First-principles data

CaCd2AsSb (space group P3m1) was studied in DFT (LDA) (remark: doubtful: it includes the strain energy of another functional's geometry), where its formation enthalpy equals -0.52 eV per atom.
tetragonal Ir1 Mg1 Rh1 Zr1 (space group No. 111) was studied in DFT (r2SCAN), where its formation enthalpy equals -0.82 eV per atom.